First-principles data

| crystal | space group | case | theory | remark | result |
|---|---|---|---|---|---|
| HfZr2 | P6/mmm | (10-10) surface, 17.1 Å film | LDA | - | mean density of states in a window of roughly ±0.2 eV centred on EF 1.110 states/eV per atom |
| BaSr2Ca4 | P3m1 | (11-20) surface, 10.0 Å film | r2SCAN+SOC | - | mean density of states in a window of roughly ±0.2 eV centred on EF 1.350 states/eV per atom |
| Ti₃V | - | thin (110)-oriented layer, ≈11 Å thick, Ti → Zr substitution at the outermost Ti sites | HSE06 | doubtful: the average over energy may be far from the value at the Fermi level itself, and can even change the other way | mean density of states in a window of roughly ±0.2 eV centred on EF 0.718 states/eV per atom |
| Pt2Al | - | (100) film, about 11 Å thick | HISS | - | mean density of states in a window of roughly ±0.2 eV centred on EF 0.246 states/eV per atom |
| (010) Fe₅As surface | Cmmm | 5.9 Å thick film | HSE06 | - | mean density of states in a window of roughly ±0.2 eV centred on EF 0.359 states/eV per atom; electron spin polarization in an energy window around EF -4.62 %; highest spin moment of any atom 3.218 Bohr magnetons |
| (001) Sc₅Co₂ surface | C2/c | 15.8 Å thick film | r2SCAN+rVV10 | - | mean density of states in a window of roughly ±0.2 eV centred on EF 1.025 states/eV per atom |
| (10-11) Au₃In₃Sn surface | R-3 | 13.1 Å thick film | r2SCAN+SOC | doubtful | mean density of states in a window of roughly ±0.2 eV centred on EF 0.379 states/eV per atom |
| (110) BaCd₂ surface | Imma | 11.0 Å thick film | MS0 | - | mean density of states in a window of roughly ±0.2 eV centred on EF 0.785 states/eV per atom |
| (110) Y₂NiIn surface | P4/mmm | 4.8 Å thick film | PBEsol | - | mean density of states in a window of roughly ±0.2 eV centred on EF 0.861 states/eV per atom |
| (10-10) ordered Hf₀.₅Ti₀.₅N surface | P-3m1 | 6.2 Å thick film | PBEsol | - | mean density of states in a window of roughly ±0.2 eV centred on EF 0.485 states/eV per atom |
| (0001) Pt₄B surface | R-3m | 21.0 Å thick film | r²SCAN | - | mean density of states in a window of roughly ±0.2 eV centred on EF 0.660 states/eV per atom |
| SrPd2Si2 | I4/mmm | (100) surface, 4.3 Å film | AM05 | doubtful | mean density of states in a window of roughly ±0.2 eV centred on EF 0.608 states/eV per atom |
| RuIr₂NiAl₄ | P4mm | - | r²SCAN | - | mean density of states in a window of roughly ±0.2 eV centred on EF 0.205 states/eV per atom |
| (10-10) YPtNi surface | P-62m | 5.9 Å thick film | PBEsol | - | mean density of states in a window of roughly ±0.2 eV centred on EF 0.885 states/eV per atom |
| (001) RuAl₈ surface | I4/mmm | 7.8 Å thick film | LDA | doubtful | mean density of states in a window of roughly ±0.2 eV centred on EF 0.361 states/eV per atom |
| Au6AgSn8 | R-3 | (10-11) surface, 13.1 Å film | HSE06 | doubtful | mean density of states in a window of roughly ±0.2 eV centred on EF 0.314 states/eV per atom |
| ordered Ba₀.₅Sr₀.₂₅Ca₀.₂₅ | R3m | - | r²SCAN | - | mean density of states in a window of roughly ±0.2 eV centred on EF 1.321 states/eV per atom; average electron speed at the Fermi level 2.394 10⁵ m/s |
| CoCu2 | P-6m2 | (11-20) surface, 6.2 Å film | PBEsol | - | mean density of states in a window of roughly ±0.2 eV centred on EF 0.872 states/eV per atom; electron spin polarization in an energy window around EF -57.82 %; highest spin moment of any atom 1.834 Bohr magnetons |
| (001) Nb₂Sn₃ surface | Cmce | 7.1 Å thick film | HISS | - | mean density of states in a window of roughly ±0.2 eV centred on EF 0.370 states/eV per atom |
| (110) HfTiAuCu surface | P4mm | 11.6 Å thick film | MS0 | - | mean density of states in a window of roughly ±0.2 eV centred on EF 0.662 states/eV per atom |
| full-Heusler ScPd₂Pb | - | - | LDA | - | mean density of states in a window of roughly ±0.2 eV centred on EF 0.503 states/eV per atom; average electron speed at the Fermi level 5.290 10⁵ m/s |
| (101) Ta₄PtNi surface | P4/mcc | 5.9 Å thick film | PBEsol | - | mean density of states in a window of roughly ±0.2 eV centred on EF 1.094 states/eV per atom |
| MoAlSb | I4mm | - | PBEsol | - | mean density of states in a window of roughly ±0.2 eV centred on EF 0.122 states/eV per atom; Voigt–Reuss–Hill shear modulus 123.4 GPa; polycrystalline Young's modulus (Hill) 293.2 GPa; stiffness matrix element C11 283.3 GPa; stiffness matrix element C12 96.07 GPa; stiffness matrix element C13 84.84 GPa |
| RuPtZnAl | F-43m | - | PBEsol | - | mean density of states in a window of roughly ±0.2 eV centred on EF 0.296 states/eV per atom; average electron speed at the Fermi level 7.724 10⁵ m/s; Voigt–Reuss–Hill shear modulus 104.8 GPa; polycrystalline Young's modulus (Hill) 270.6 GPa; stiffness matrix element C11 327.6 GPa; stiffness matrix element C12 159.9 GPa |